crystal	space group	functional	abs. cross section per particle volume (small sphere in water, 400–700 nm) [μm²/μm³]	abs. cross section per particle volume (small sphere in water, 700–1350 nm) [μm²/μm³]
HfTiB3	Cmcm	r2SCAN	12	5.8